Calculated properties

Compound  System  Theory  Remark  log10 of the reactive uptake coefficient at 300 °C, excluding site blocking by the layer
the reaction CH3CH2I* → CH3CHI* + H* on Ir(111) precovered with 7.8 CO per nm²  1.03 nm² cell  harmonic transition-state theory on rev-vdW-DF2  this method missed its lab check on clean surfaces' barriers; the barrier may be too high, as the path starts above the reactants' lowest state; the layer rearranges into a higher form than its reference, and a lower one may exist  -10.0
NH3(ads) → NH2(ads) + H(ads) on Mo(321) at a CH2CHCH2 precoverage of 2.7 nm⁻²  lateral cell area: 1.11 nm²  harmonic transition-state theory on RPBE//rev-vdW-DF2  any barrier to entering the layer is left out  -7.0
Ru(acac)2(CO)2* → Ru(CH3C(O)CHC(CH2)O)(acac)(CO)2* + H* on Ru(0001)/NH (5.7 NH per nm²)  1.59 nm² cell, acac: acetylacetonate  harmonic transition-state theory on RPBE//rev-vdW-DF2  any barrier to entering the layer is left out; may be too fast, as any rise to the separated fragments isn't counted  -20.0